compound  space group  system  method  remark  result
PbSiP₂  R3m  at 2 GPa  PET-OMAD-S+D3(BJ) (machine-learned potential)  -  softest optical mode frequency at q = 0 (negative if unstable) 39.50 cm-1
KAgBr2  P-3m1  -1.5% biaxial strain in the (0001) plane  GGA-PBEsol  -  softest optical mode frequency at q = 0 (negative if unstable) 65.78 cm-1; mean clamped-ion dielectric constant 3.900; long-wavelength refractive index n∞ averaged over polarisation directions 1.975; birefringence (ne − no) -0.086
Sc₂NiSe₄  Fd3̄m  -  PET-OMat-S (machine-learned potential)  not the ground state  softest optical mode frequency at q = 0 (negative if unstable) 62.55 cm-1
ordered AlP₀.₇₅As₀.₂₅  R3m  -  BLYP  -  softest optical mode frequency at q = 0 (negative if unstable) 76.38 cm-1
PdAl₂Si₂  P3̄m1  -  PET-OMat-S (machine-learned potential)  -  softest optical mode frequency at q = 0 (negative if unstable) 113.5 cm-1
Mn₃Fe₉Co₄  Pmmm  -  SevenNet-l3i5 (machine-learned potential)  -  softest optical mode frequency at q = 0 (negative if unstable) -50.45 cm-1
Zr₅Al₂C₃  R3̄m  -  SevenNet-l3i5 (machine-learned potential)  -  softest optical mode frequency at q = 0 (negative if unstable) 53.40 cm-1
MgCd₃Zn₂O₆  P3m1  -  SevenNet-0 (machine-learned potential)  -  softest optical mode frequency at q = 0 (negative if unstable) 31.88 cm-1